DFT results

According to PET-OMAD-S (machine-learned potential), MgCd2S3 (P3m1, No. 156) has a formation energy of -0.90 eV atom⁻¹.
According to GGA-PBEsol, K2Na2Cu4TeSe3 (Cm) has a formation energy of -0.58 eV atom⁻¹.
According to SevenNet-0 (machine-learned potential), WTiRu2C4 (Pmm2, No. 25) has a formation energy of 0.07 eV atom⁻¹.
According to LDA, Rb2MoI4Br2 (I4/mmm) has a formation energy of -1.37 eV atom⁻¹.
According to GGA-PBEsol, Be4Te3O (P-43m, No. 215) has a formation energy of -0.58 eV atom⁻¹.
At the HSE06 level, TiMoRu3Co3 (P-4m2, No. 115) shows a formation energy of 0.15 eV atom⁻¹.
According to MACE-MPA-0 (machine-learned potential), NbMoN (P31m, No. 157) has a formation energy of -0.58 eV atom⁻¹.
At the optB86b-vdW level, Sn2Ge3 (R3m, No. 160) (remark: doubtful: it includes the strain energy of another functional's geometry) shows a formation energy of 0.04 eV atom⁻¹.
At the r2SCAN+rVV10+SOC level, IrRhZnGa (F-43m, No. 216) shows a formation energy of -0.53 eV atom⁻¹.
At the rVV10 level, GaAlTeS2 (Cmc21, No. 36) shows a formation energy of -0.70 eV atom⁻¹.
According to rVV10, SnB2O3F2 (P31m, No. 157) has a formation energy of -2.48 eV atom⁻¹.
At the r2SCAN+rVV10 level, Zn2Hg2Se3Te (P3m1, No. 156) shows a formation energy of -0.44 eV atom⁻¹.